Calculations on RbPtO6I in P312 with PBEsol yield an incompressibility of 57 GPa.

With PET-OMat-S (machine-learned potential), we obtain for V3Cr3Ge2 in R32 (remark: without LO-TO splitting) a highest phonon wavenumber at q = 0 (without LO–TO splitting) of 302 cm⁻¹.

Calculations on NaBaVF6 in P312 ((0001)-plane biaxial strain: -0.5%) with HSE06 yield a calculated band gap of 3.72 eV.

With LDA, we obtain for V2PtNi3 in P4/mmm (same cell size and shape as V2FeNi3) a density of states within about 0.2 eV of the Fermi energy of 1.077 states/eV per atom.